Simulation summary

an O vacancy near the interface of amorphous HfO2 on monolayer WS2, 5.1 Å into the amorphous HfO2 from interface 2, at a site bonded to 3 Hf
functional: r²SCAN+rVV10
remark: one site in one model; shallow levels aren't counted; the defect moves or rebonds away from this site; a lower structure may be missing
charge state stable throughout the bandgap of single-layer WS₂: 2 e